Computed values

Crystal & Case & Theory & Remark & d$_{min}$(O_molecule–Hf_surface) [angstrom] & sum of the Bader net atomic charges over the adsorbed molecule [e] \\
\hline
amorphous HfO2 with 6.7 F per nm² & Mo(CO)6 adsorbed, 1.19 nm² cell & r²SCAN+rVV10 & includes a rearrangement of the surface; one patch of a glass that a learned potential made; the slab has a lower form & 2.38 & 0.05 \\